DFT results

Calculations on Ga2Rh2Sr (space group Fddd) (pair: Ga Rh) with PET-MAD, in a cluster expansion on structures that the potential relaxed and DFT didn't yield a cluster-expansion antisite content at 1000 K based on a machine-learning force field of 0.0 % and an ordering energy from an MLIP-based cluster expansion of 344 meV per atom.